Computed values

With r²SCAN, we obtain for Al₂In₂PSb₃ (R3m) (remark: doubtful: the gap is so narrow that the bands may be crossed or inverted) a calculated band gap Eg of 0.0 eV. Calculations on C₁₉H₁₄F₆N₂ (P1̄) (at 1.5 GPa) with HSE06+D3 yield a calculated band gap Eg of 2.6 eV. Experiment gives BaO (rocksalt, Fm-3m) at ambient pressure a band gap of 4.0 eV. With HSE, we obtain for NiAs-type barium oxide (at 16 GPa) a calculated band gap Eg of 3.7 eV. With GGA-PBEsol, we obtain for the calcium indium oxide Ca₃In₄O₉ (R32) a calculated band gap Eg of 1.7 eV.